DFT results

At the DFT (PBEsol) level, NaLiW2O4 (C2/m) shows a shortest distance from W to its first shell of neighbours of 2.092 Å and a longest distance from W to its first shell of neighbours of 2.152 Å.
At the DFT (PBE) level, monoclinic HfWTi2C4 (C2/m, no. 12) shows a shortest distance from W to its first shell of neighbours of 2.189 Å and a longest distance from W to its first shell of neighbours of 2.202 Å.